First-principles data

PET-OMat-S (machine-learned potential) gives Ir2Cu3Ni3 (P2/c, monoclinic) (2:2 superlattice) a ΔE_f of 0.08 eV atom⁻¹.
rev-vdW-DF2 gives a freestanding sheet of indium monoselenide (parallel bilayer, Se-on-In stacking) a calculated direct band gap of 0.939 eV.
rev-vdW-DF2 predicts that a sheet of GaSb (two layers, parallel, Sb over Ga) has a density of states within about 0.2 eV of the Fermi energy of 0.406 states/eV per atom and a bilayer binding energy of 0.454 J/m².
PBE+D3(BJ) gives a sheet of HfTe2 (two layers, parallel, Te over a deeper Te) a calculated E_gap of 0.00 eV.
r²SCAN gives Ti2TaNbCu4 (P4/mmm) an average volume per atom of 14.6 Å³/atom.
rev-vdW-DF2 predicts that WMoSe2S2 (P-6m2, hexagonal) (2:2 superlattice) has a Voigt–Reuss–Hill shear modulus of 36.97 GPa, a polycrystalline Young's modulus (Hill) of 90.00 GPa, a C11 of 206.3 GPa, a C12 of 47.23 GPa, a C13 of 10.87 GPa and a C33 of 48.90 GPa.
In experiments on MgSe (Fm-3m), the formation enthalpy is -272 kJ/mol (NaCl type (B1), 298 K). SevenNet-l3i5 (machine-learned potential) predicts that B1 magnesium selenide has a ΔE_f of -1.21 eV atom⁻¹.
HSEsol predicts that a sheet of PbI2 (two layers, parallel, I over I) has an electron affinity of 3.80 eV.
PET-OMat-S (machine-learned potential) predicts that HfZnCd (Pma2, orthorhombic) (2:2 superlattice) has a bulk elastic modulus of 99 GPa.
GGA-PBEsol predicts that SnGeSeS (Pm, monoclinic) (3:3 superlattice) has an average volume per atom of 23.4 Å³/atom.
Stillinger-Weber (force field) predicts that HgZnSeTe (P3m1, trigonal) has an average volume per atom of 28.2 Å³/atom.
PET-OMat-S (machine-learned potential) predicts that NbW2CrAs2 (P4mm, tetragonal) has an average volume per atom of 15.8 Å³/atom.
PET-OMat-S+D3(BJ) (machine-learned potential) gives Al2B2N2AsP (P-6m2, hexagonal) (1:1 superlattice) a Voigt–Reuss–Hill shear modulus of 44.67 GPa, a polycrystalline Young's modulus (Hill) of 114.4 GPa, a C11 of 416.6 GPa, a C12 of 164.8 GPa, a C13 of -0.73 GPa and a C33 of 46.14 GPa.
GGA-PBE gives MgZnSi2O6 (Cm, monoclinic) (1:1 superlattice) a ΔE_f of -2.30 eV atom⁻¹.
GGA-PBE gives CsKPtC2 (P2/m, monoclinic) (1:1 superlattice) (remark: doubtful: it includes the strain energy of another functional's geometry) a ΔE_f of -0.14 eV atom⁻¹.
PBE+D3(BJ) gives a freestanding sheet of InGaSe2 (2L, θ = 180°, Se-over-hollow registry) a calculated E_gap of 0.98 eV.